r²SCAN+SOC gives a neutral Sr vacancy in SrHfZr2N4 (R3m) (32-atom cell, from the pure elements) (remark: doubtful: it includes the strain energy of another functional's geometry) a defect formation energy of 1.03 eV.
MACE-MPA-0+D3(BJ) (machine-learned potential) predicts that Al₂GeO₅ (Cmcm, no. 63) has a Voigt–Reuss–Hill shear modulus of 100.7 GPa, a Young's modulus (Voigt–Reuss–Hill average) of 257.5 GPa, a max. Γ phonon freq. (computed cell) of 898.7 cm⁻¹, a Voigt-Reuss-Hill Poisson ratio ν_VRH of 0.278, an isotropic aggregate V_P of 8.745 km/s and an isotropic aggregate V_S of 4.846 km/s.
HSE06 gives the FeZn(110) surface (P4/mmm, no. 123) (10.7 Å film) (remark: doubtful: the cells may be in different spin or electronic states, so their differences needn't come from the stated change) a density of states N(E) averaged over approximately E_F ± 0.2 eV of 0.343 states/eV per atom, a spin polarization ratio near the Fermi energy of -36.05 % and a largest local magnetic moment (spin contribution) of 3.155 μB.
r²SCAN+SOC predicts that Y₆Ge₂SbSe₃ (P-1, no. 2) has a density of states N(E) averaged over approximately E_F ± 0.4 eV of 0.212 states/eV per atom.
HSE06 predicts that Sb substituting for Al in TiCu2Al (Fm-3m) (1 in 8) has an energy of substitution of 1.30 eV.
HSE06 gives MgCu₂SiSe₃Te (Cm, no. 8) a calculated energy gap of 1.80 eV.
rVV10 gives an ultrathin sheet of AgHS (Aem2, no. 39) (4 layers) an E_vac − E_CBM of 3.65 eV.
PET-MAD-S 1.6 (machine-learned potential) gives BaSr₂Pd₂ (Cmc2₁, no. 36) a K_0 of 25 GPa.
r2SCAN predicts that a neutral Hf-on-Nb antisite in TiHf2NbC4 (R3m) (32-atom cell) has a density of states N(E) averaged over approximately E_F ± 0.4 eV of 0.192 states/eV per atom.
LDA gives the Ru₂PtNiAl₄(110) surface (P4mm, no. 99) (10.6 Å film) (remark: doubtful: it includes the strain energy of another functional's geometry) a surface energy per unit area of 2.12 J m-2.
LDA predicts that ordered Ba₀.₈Sr₀.₂Zn (P4/mmm, no. 123) has a mean atomic volume of 29.1 Å³ per atom.
SCAN+rVV10 gives the YHOS(010) surface (P2₁/m, no. 11) (3.9 Å film) (remark: doubtful: it includes the strain energy of another functional's geometry) a surface energy per unit area of 0.73 J m-2.
LC-ωPBE gives AuCuS₄ (P2/c, no. 13) a calculated energy gap of 5.24 eV.
r²SCAN+D3(BJ)-ATM gives a vanadium atom occupying a germanium lattice site in thortveitite-type Sc₂Ge₂O₇ (C2/m, no. 12) (25% V) a calculated highest occupied to lowest unoccupied eigenvalue gap of 0.702 eV.
PBEsol gives MgLaYAg (P4mm) a mean atomic volume of 26.2 Å³ per atom.
r²SCAN+rVV10 gives a neutral Bi vacancy (site 1 of 2) in RbKSn2Bi2 (P3m1) (24-atom cell) (remark: doubtful) a total magnetic moment per cell of 1.042 μB.